formula; space group; functional; in-plane strain ε at the optimal symmetry-retaining epitaxial match with diamond(001) [%]; smallest supercell area lattice-matched to diamond(001) within 2% [Å²]; lattice mismatch strain with (001) diamond for the best simple match that retains symmetry [%]; in-plane strain ε at the optimal simple epitaxial match with diamond(001) [%]
Y2Pa3C7 (yttrium protactinium carbide); I4/mmm; r2SCAN; 0.9; 13; 0.9; 0.9